DFT results

## Cl adatom on the Mo(110) surface with an initial Cl areal density of 7.1 nm⁻², surface cell area 1.12 nm²
r²SCAN+rVV10//rev-vdW-DF2 results
remark: the same calculation in rev-vdW-DF2 missed its lab check on clean surfaces; the layer rearranges into a higher form than its reference, and a lower one may exist
adsorption energy (negative if bound): -3.82 eV
change in adsorption energy from the clean surface (positive if weaker): 0.75 eV

## HfO2/SiO2 on Si0.75Ge0.25(001) strained to Si, O atom (bonded to 1 P at 1.63 Å and 1 Si at 1.64 Å with an angle of 151°; bonded to the added P; at the Si0.75Ge0.25/SiO2 interface at the channel's lower face) at a Si dangling bond (backed by two Ge and one O) with P in place of the Si (charge 0; 0.3 Å into the Si0.75Ge0.25 from the Si0.75Ge0.25/SiO2 interface at the channel's lower face) in a stack
PBEsol ΔSCF on HSE06 geometries results
remark: atoms' shifts narrowly missed their lab check; one small model of the interface; the alloy is an ordered stand-in
core-level O 1s binding-energy shift (relative to the mean line inside the amorphous SiO2 on the channel's upper face without the defect): -0.96 eV
initial-state part of the O 1s shift (relative to the mean line inside the amorphous SiO2 on the channel's upper face without the defect): 0.26 eV
final-state (screening) part of the O 1s shift (relative to the mean line inside the amorphous SiO2 on the channel's upper face without the defect): -1.22 eV

## gas-phase reaction ZrPhCl3 → ZrCl3 + Ph
CCSD(T)//PBE0-D3(BJ) results
remark: not checked against measurements
bond dissociation enthalpy at 298 K: 335.8 kJ/mol

## aqueous-phase Ge–Ge cleavage reaction of GeHF₂-GeH₃ (a cluster model for Ge) with HF, 3 additional explicit H₂O, etchant at 1 mol L⁻¹, associative reaction path
ωB97M-V/SMD//B3LYP-D4 results
remark: this method missed its lab check
Gibbs energy of the reactant complex relative to the separated reactants (25 °C): 29.8 kJ/mol
Gibbs energy of the first intermediate relative to the separated reactants (adduct, 25 °C): 25.0 kJ/mol
Gibbs energy of the second intermediate relative to the separated reactants (with the bond broken and a new group on the center, 25 °C): 158.8 kJ/mol
Gibbs energy of the product complex relative to the separated reactants (25 °C): 20.7 kJ/mol